| compound | space group | system | theory | remark | result |
|---|---|---|---|---|---|
| Zr₂VSe₆ | #148 | isolated sheet, number of layers: 1 | r2SCAN+D3(BJ) | - | electron spin polarization in an energy window around EF 76.20 %; maximum spin magnetic moment on a single atom 1.411 μ_B |
| Hf2TiCrN4 | I-4m2 | Fe substituting for Cr, 1 in 4 | r²SCAN | - | electron spin polarization in an energy window around EF 8.97 % |
| FeRhPdZn (110) | #216 | d_slab = 8.4 Å | r2SCAN+rVV10 | doubtful | electron spin polarization in an energy window around EF -60.42 % |
| Fe | I4/mmm | Pb substituting for Fe, 1 in 36 | GGA-PBEsol | doubtful | electron spin polarization in an energy window around EF -1.36 % |
| KFeF₃ | #221 | Sr dopant on a K site (Sr_{K}), substituted fraction x = 1/8 | r2SCAN+rVV10 | - | electron spin polarization in an energy window around EF -99.67 %; total spin moment ms of the cell 31 μ_B; maximum spin magnetic moment on a single atom 3.475 μ_B |
| Fe₃PtNi₂ (110) | #123 | d_slab = 7.3 Å | HSE | doubtful | electron spin polarization in an energy window around EF -10.86 % |
| Co₃Zn (112̄0) | #187 | d_slab = 7.5 Å | r²SCAN | doubtful | electron spin polarization in an energy window around EF -48.59 % |
| TiMn₂Pt₃ (010) | #65 | d_slab = 5.9 Å | GGA-PBEsol | not the ground state | electron spin polarization in an energy window around EF -49.04 %; maximum spin magnetic moment on a single atom 4.197 μ_B |